Mn substituting for Al at the metastable form of the coincidence interface of RuAl(110) with O-terminated α-quartz SiO2(0001), one solute atom per 1.26 nm², matched at 10:6 surface cells, rotated by 0°, SiO2 strained by 1.1% and -1% by GGA-PBEsol (remark: not checked against measurements; an idealized interface, with no sites tried inside the SiO2; the partner has distorted; the clean interface may be only metastable; the interface was relaxed in a higher electronic state) => segregation energy at the most stable site, relative to a substitutional site in bulk RuAl (negative = favorable segregation) 0.25 eV
S_Al at the Σ5 (310)[001] STGB of CsCl-type RuAl, on an Al site at a distance of 0.9 Å from the grain boundary plane, 1 solute atom per 0.84 nm² of boundary by r2SCAN meta-GGA (remark: not checked against measurements) => E$_{seg}$ relative to a substitutional site in bulk RuAl (negative if bound) -0.01 eV
Ru substituting for Al at the RuAl(110)/Ta-terminated WC-type TaN(0001) coincidence interface, substituting on the most open Al site, one antisite atom per 1.51 nm², matched at 6:10 surface cells, rotated by 24.7°, TaN strained by 1.6% and -0.5% by r2SCAN meta-GGA (remark: not checked against measurements; an idealized interface, with no sites tried inside the TaN) => E$_{seg}$ relative to a substitutional site in bulk RuAl (negative if bound) 0.00 eV
Si substituting for Ru at the coincidence interface of RuAl(110) with N-terminated TiN(111), substituting on the most open Ru site, one solute atom per 1.64 nm², matched at 13:21 surface cells, rotated by 11.3°, TiN strained by 1.7% and -1.2% by r2SCAN meta-GGA (remark: not checked against measurements; an idealized interface, with no sites tried inside the TiN) => E$_{seg}$ relative to a substitutional site in bulk RuAl (negative if bound) -0.21 eV